Calculated properties

According to DFT (LDA), RuIr2Co (Pmmm) (spins parallel) (remark: doubtful) has a magnetic moment of 0.25 μB/atom.
At the hybrid DFT (HSE06) level, CrMn2Pd (Fm-3m) (remark: doubtful) shows a calculated band gap of 0.00 eV.
At the DFT-PBEsol level, bct tin (I4/mmm, tetragonal) shows an elastic Debye temperature of 116.8 K. In the lab, Sn (phase not stated) shows a Debye temperature of 195 K (calorimetric, low temperature).
According to DFT (LDA), B20 chromium monogermanide (under uniaxial strain of +0.75% in the [111] direction) has a magnetic moment of 0.42 μB/atom.